1.4×10²¹ cm⁻³ Ge-doped InAlP2 (P-4m2 host, In-site dopant fraction 12.5%), ordered alloy, periodic dopants in charge state q = 0, undoped lattice parameters from r2SCAN, w/o SOC; HSE06 on r2SCAN geometries (remark: not checked against measurements); calculated band center of the majority-spin Ge s states within the gap relative to E_VBM: 1.81 eV; calculated lowest energy of the majority-spin Ge s-like state in the forbidden gap, measured from the valence-band maximum: 1.65 eV; calculated top of the majority-spin Ge s impurity band in the band gap, measured from the valence band maximum: 1.91 eV; fractional occupation of the majority-spin Ge s level within the gap: 100 %; Ge character of the majority-spin Ge s level in the band gap: 29 %